DFT results

* tetragonal Sc₃Fe₂B₂N₃ (space group I4/mmm): r2SCAN Fe 3d contribution to N(EF) in states per eV per Fe atom 0.54, Sc 3d contribution to N(EF) in states per eV per Sc atom 0.22, B 2p contribution to N(EF) in states per eV per B atom 0.20, N 2p contribution to N(EF) in states per eV per N atom 0.057